YAl5N6 (space group No. 10) | PBEsol | average volume per atom 9.4 Å3/atom
ordered Ga0.75Al0.25P0.25Sb0.75 (space group No. 8) | AM05 | average volume per atom 26.9 Å3/atom
CsAsF6 (space group R-3) | PBE | average volume per atom 19.1 Å3/atom
Sr2HfNbO6 (space group P4/mmm) | r2SCAN | average volume per atom 13.6 Å3/atom